## Ca4Pt8Al5GaSi2 [C2], close pair
MS-B86bl results
density of states within about 0.4 eV of the Fermi level: 0.451 states/eV per atom

## Pd3In2As [Cmc21], (100) surface, 11.6 Å film
DFT (PBEsol) results
mean distance to the nearest neighbour: 2.546 Å
distance between the film's outermost nuclei: 10.04 Å
shortest distance between two atoms: 2.426 Å

## tetragonal LaPtAlSi2 (100) [I4mm], 10.9 Å thick film
DFT (r2SCAN) results
mean distance to the nearest neighbour: 2.588 Å
distance between the film's outermost nuclei: 8.943 Å
shortest distance between two atoms: 2.327 Å

## WMoAl2 [P4mm], neutral W-on-Mo antisite, 32-atom cell, from the pure elements
PET-OMat-S (machine-learned potential) results
defect formation energy: 0.25 eV